Simulation summary

| Crystal | System | Method | Remark | EB(S 2p3/2) (adsorbate-free surface E_vac = 0, calibrated to one experimental line) [eV] |
|---|---|---|---|---|
| wurtzite ZnO(10-10) hydroxylated to 3.0 terminal and 3.0 bridging OH plus 3.0 adsorbed H2O per nm² | S atom (in C2H5S; bonded to C, and to Zn of the surface; accepting 2 H bonds from O) of reacted EtSH (split into C2H5S (on Zn) and H2O (with OH from the slab, with no bond to the surface)), coverage = 0.75/nm2 | r2SCAN ΔSCF on r2SCAN+rVV10 geometries | its lab check passed, but had no case like this; other products may be lower | 166.19 |